[LAK on r2SCAN geometries] amorphous 2:2:1 indium-gallium-zinc oxide, O atom (bonded to 1 In and 2 Ga; 3.44 Å from the defect) at interstitial H (charge -1; as a hydroxyl; nearest metals In at 2.6 Å, In at 2.8 Å, In at 2.9 Å, Ga at 3.0 Å and In at 3.1 Å) (remark: such values missed their lab check; a learned potential made the glass; the structure isn't a minimum in HSE06; metals trap two of the electrons, and in HSE06 such forms are almost never as stable as charge +1; includes a lasting rearrangement of the glass): ¹⁷O NMR quadrupolar coupling parameter C_Q = 5.10 MHz
[LAK on r2SCAN geometries] non-crystalline InGaZnO4, O atom (bonded to 3 In and 1 Ga at 1.90 to 2.29 Å), defect-free, quenched sample 5 (remark: such values missed their lab check; a learned potential made the glass): ¹⁷O NMR quadrupolar coupling parameter C_Q = -3.10 MHz
[LAK on r2SCAN geometries] amorphous 2:1:1 indium-gallium-zinc oxide, O atom (bonded to 2 In and 1 Zn; to 2 In, 1 Ga and 1 Zn without the defect; 3.56 Å from the defect) at interstitial H (charge -1; as a hydroxyl; nearest metals Zn at 2.1 Å, Zn at 2.3 Å, Ga at 2.3 Å, In at 2.7 Å and In at 3.0 Å) (remark: such values missed their lab check; a learned potential made the glass; it may ionize in a larger cell; metals trap two of the electrons, and in HSE06 such forms are almost never as stable as charge +1): ¹⁷O NMR quadrupolar coupling parameter C_Q = 3.71 MHz
[HSE06 on r2SCAN geometries] amorphous indium-gallium oxide (1:2 In:Ga), O atom (bonded to 2 In and 2 Ga; 2.76 Å from the defect) at interstitial H (charge -1; as H on metal; nearest metals In at 1.8 Å, Ga at 1.9 Å, Ga at 3.2 Å, In at 3.3 Å and Ga at 3.7 Å) (remark: such values missed their lab check; a learned potential made the glass; usually not the lowest form at this charge): ¹⁷O NMR quadrupolar coupling parameter C_Q = -2.25 MHz